Sc5As4Te (Immm) was studied in DFT (r2SCAN), where its root-mean-square displacement of tellurium atoms along a at 298 K equals 0.081 Å, its b-axis RMS displacement of Te at 298 K equals 0.071 Å and its rms displacement of Te along c at 298 K equals 0.077 Å.
AgMg2GaS4 (I-42m) was studied in DFT (r2SCAN), where its rms displacement of S along c at 298 K equals 0.110 Å and its rms thermal displacement of S atoms normal to the c axis at 298 K equals 0.105 Å.
La3BiO3 (C2/m) was studied in DFT (r2SCAN), where its root-mean-square displacement of oxygen atoms along a at 298 K equals 0.106 Å, its b-axis RMS displacement of O at 298 K equals 0.090 Å and its rms displacement of O along c at 298 K equals 0.106 Å.
Within r2SCAN+rVV10, Tl4HgBr6 (P4/mnc) is found to have an rms displacement of Tl along c at 298 K of 0.201 Å, an rms thermal displacement of Tl atoms normal to the c axis at 298 K of 0.176 Å, an rms displacement of Hg along c at 298 K of 0.138 Å, an rms thermal displacement of Hg atoms normal to the c axis at 298 K of 0.204 Å, an rms displacement of Br along c at 298 K of 0.149 Å and an rms thermal displacement of Br atoms normal to the c axis at 298 K of 0.156 Å.
Bi2CrO6 (Aea2) was studied in DFT (r2SCAN), where its root-mean-square displacement of bismuth atoms along a at 298 K equals 0.107 Å, its b-axis RMS displacement of Bi at 298 K equals 0.088 Å, its rms displacement of Bi along c at 298 K equals 0.103 Å, its root-mean-square displacement of chromium atoms along a at 298 K equals 0.111 Å, its b-axis RMS displacement of Cr at 298 K equals 0.074 Å and its rms displacement of Cr along c at 298 K equals 0.100 Å.
Ti2Si (P-62m) was studied in DFT (r2SCAN), where its rms displacement of Ti along c at 298 K equals 0.066 Å, its rms thermal displacement of Ti atoms normal to the c axis at 298 K equals 0.064 Å, its rms displacement of Si along c at 298 K equals 0.073 Å and its rms thermal displacement of Si atoms normal to the c axis at 298 K equals 0.068 Å.
Within DFT (r2SCAN), delafossite copper gallium oxide is found to have an rms displacement of Cu along c at 298 K of 0.059 Å, an rms thermal displacement of Cu atoms normal to the c axis at 298 K of 0.112 Å, an rms displacement of Ga along c at 298 K of 0.071 Å, an rms thermal displacement of Ga atoms normal to the c axis at 298 K of 0.059 Å, an rms displacement of O along c at 298 K of 0.063 Å and an rms thermal displacement of O atoms normal to the c axis at 298 K of 0.071 Å.
Within r2SCAN+rVV10, AgIn2SbTe2 (Cmc2_1) is found to have a root-mean-square displacement of antimony atoms along a at 298 K of 0.143 Å, a b-axis RMS displacement of Sb at 298 K of 0.136 Å, an rms displacement of Sb along c at 298 K of 0.147 Å, a root-mean-square displacement of tellurium atoms along a at 298 K of 0.142 Å, a b-axis RMS displacement of Te at 298 K of 0.134 Å and an rms displacement of Te along c at 298 K of 0.132 Å.
BaAgP (P6_3/mmc) was studied in r2SCAN+rVV10, where its rms displacement of Ba along c at 298 K equals 0.096 Å, its rms thermal displacement of Ba atoms normal to the c axis at 298 K equals 0.097 Å, its rms displacement of Ag along c at 298 K equals 0.108 Å, its rms thermal displacement of Ag atoms normal to the c axis at 298 K equals 0.101 Å, its rms displacement of P along c at 298 K equals 0.123 Å and its rms thermal displacement of P atoms normal to the c axis at 298 K equals 0.083 Å.
Within DFT (r2SCAN), ZnBe2S3 (Fdd2) is found to have a root-mean-square displacement of zinc atoms along a at 298 K of 0.088 Å, a b-axis RMS displacement of Zn at 298 K of 0.089 Å, an rms displacement of Zn along c at 298 K of 0.091 Å, a root-mean-square displacement of beryllium atoms along a at 298 K of 0.090 Å, a b-axis RMS displacement of Be at 298 K of 0.088 Å and an rms displacement of Be along c at 298 K of 0.088 Å.
Sr3CdPtO6 (R-3c) was studied in DFT (r2SCAN), where its rms displacement of O along c at 298 K equals 0.081 Å and its rms thermal displacement of O atoms normal to the c axis at 298 K equals 0.085 Å.
trirutile iron tellurate was studied in r2SCAN+U, where its rms displacement of Fe along c at 298 K equals 0.055 Å, its rms thermal displacement of Fe atoms normal to the c axis at 298 K equals 0.066 Å, its rms displacement of Te along c at 298 K equals 0.046 Å, its rms thermal displacement of Te atoms normal to the c axis at 298 K equals 0.051 Å, its rms displacement of O along c at 298 K equals 0.064 Å and its rms thermal displacement of O atoms normal to the c axis at 298 K equals 0.076 Å.